Calculated properties

DFT (r2SCAN) run on amorphous InGaZnO4 of low density (5.24 g/cm³), Zn atom (neighbours O at 1.84, 1.90 and 1.96 Å; nearest metal In at 2.83 Å; 2.94 Å from the defect) at an O vacancy (charge +2; the missing O was bonded to 1 In, 1 Ga and 1 Zn; nearest metals In at 2.6 Å, Zn at 2.9 Å and Zn at 3.4 Å) (remark: such values missed their lab check; a learned potential made the glass; includes a lasting rearrangement of the glass) finished: quadrupole coupling C_Q of ⁶⁷Zn = 48.9 MHz, field-gradient asymmetry η = 0.56